Calculated properties

When VB (Cmcm) is measured, the density is 5.6 g/cm³. We ran r2SCAN on VB (vanadium monoboride) in Pnma and found that its lattice constant a is 5.648 Å, its lattice constant b is 2.966 Å, its lattice constant c is 4.295 Å, its density is 5.700 g/cm³, its mean distance to the nearest neighbour is 2.006 Å and its shortest distance between two atoms is 1.791 Å.
We ran r2SCAN+rVV10 on NbSe8Ta2W in Pmm2 and found that its lattice constant a is 3.415 Å, its lattice constant b is 12.99 Å and its lattice constant c is 5.935 Å.
We ran r2SCAN on substitutional Zr on the Hf site (site 1 of 3) in Hf6N7Ti in I4/mmm (16.7% Zr doping) and found that its lattice constant a is 3.183 Å, its mean distance from the doped site to its 6 nearest neighbours is 2.256 Å and its change in volume per atom is 0.599 %.
We ran PBEsol on substitutional Sc on the Cd site in NaCl-type cadmium sulfide (1-in-16 replacement) and found that its lattice constant a is 5.399 Å, its mean distance from the doped site to its 6 nearest neighbours is 2.617 Å and its change in volume per atom is 0.138 %.
When substitutional Cu on the Zn site in RuZn6 in Fm-3m (1-in-24 replacement) is calculated with r2SCAN, the lattice constant a is 7.457 Å, the mean distance from the doped site to its 10 nearest neighbours is 2.598 Å and the change in volume per atom is -0.469 %.
We ran r2SCAN on Al3O12Sc3W in R3 and found that its lattice constant a is 9.094 Å and its lattice constant c is 8.333 Å.
When K2NaZnF6 in Fm-3m is calculated with r2SCAN, the lattice constant a is 8.253 Å, the density is 3.315 g/cm³, the mean distance to the nearest neighbour is 2.155 Å and the shortest distance between two atoms is 1.931 Å.
We ran r2SCAN+D3(BJ) on substitutional N on the O site (next to 1 V) in O10TaV3 in P-4m2 (5% N doping) and found that its lattice constant a is 6.594 Å, its lattice constant c is 4.095 Å, its mean distance from the doped site to its nearest neighbour is 1.684 Å and its change in volume per atom is -2.035 %.
We ran PBEsol on PdAgSb4 in P4/mmm and found that its lattice constant a is 4.654 Å, its lattice constant c is 6.798 Å, its density is 7.909 g/cm³, its mean distance to the nearest neighbour is 2.853 Å and its mean distance from Ag to its 8 nearest neighbours is 2.927 Å.
When AlPSe3 in R3 is calculated with r2SCAN+D3(BJ), the lattice constant a is 6.412 Å, the lattice constant c is 19.07 Å, the density is 4.327 g/cm³, the mean distance to the nearest neighbour is 2.364 Å and the mean spacing of the layers is 6.356 Å.
When substitutional Ni on the Ti site in Al2Ti in I41/amd (1-in-8 replacement) is calculated with PBEsol, the lattice constant a is 3.922 Å, the lattice constant c is 23.90 Å, the mean distance from the doped site to its 12 nearest neighbours is 2.770 Å and the change in volume per atom is -1.547 %.
When substitutional Ge on the Cu site in 2H-CuO2Y in P63/mmc (1-in-8 replacement) is calculated with r2SCAN, the lattice constant a is 3.549 Å, the lattice constant c is 11.23 Å, the mean distance from the doped site to its 2 nearest neighbours is 1.881 Å and the change in volume per atom is 0.047 %.